Zr6RhGe2 (zirconium rhodium germanide) (P-62m) / DFT-r2SCAN / mean atomic volume: 20.1 Å3/atom